First-principles data

CrSi2-type TaGe2, (0001) face, 6.7 Å film by GGA-PBEsol -> work function Φ 4.38 eV
SrTiF5 in C2/c by HSE06 hybrid DFT -> calculated width of the largest electronic gap close to EF 4.129 eV, calculated HOMO-LUMO energy gap ΔEHL 3.421 eV, largest local spin magnetic moment μ_spin 0.764 μ_B